Simulation summary

Task: estimate the DFT-r2SCAN result for Cs2SbOF5 (space group I4mm).
Answer: electron effective mass 0.77 mₑ

Q: What does DFT-HSE06 give for the (001) surface of CuTa2O6 (space group P-1) (5.9 Å film) (remark: not the ground state)?
A: The mean nearest-neighbour (NN) spacing is 1.842 Å, the height difference between the highest and lowest nuclei in the film is 5.888 Å and the minimum interatomic distance is 1.771 Å.

Task: estimate the WC result for the (1 0 1) WTa5 surface (space group P4/mmm) (film 12.4 angstroms in thickness).
Answer: calculated energy band gap 0.00 eV

Q: What does rev-vdW-DF2 give for the (101) surface of MoNi4 (space group I4/m) (11.9 Å film)?
A: The DOS near E_F (about ±0.2 eV) is 1.023 states/eV per atom.

Q: What does BEEF-vdW give for Ni3AlCo2TaTi (space group Pmm2)?
A: The calculated energy band gap is 0.00 eV.

Task: estimate the SevenNet-l3i5 (machine-learned potential) result for Sn6Co4Mg (space group I-42m) (remark: without LO-TO splitting).
Answer: highest Γ-point phonon frequency 221 cm-1

Q: What does PET-OMAD-S (machine-learned potential) give for a zirconium atom occupying a strontium lattice site in Sn3NiSr (space group I4mm) (1 in every 5 substituted)?
A: The substitution energy is 2.19 eV.

Task: estimate the DFT-HSE06 result for the (1 1 0) CdAg2SiSe2Te2 surface (space group Fmm2) (film 12.1 angstroms in thickness) (remark: doubtful: the cells may differ in a second way, such as a distortion that only some of them made, so their differences needn't come from the stated change).
Answer: calculated energy band gap 1.65 eV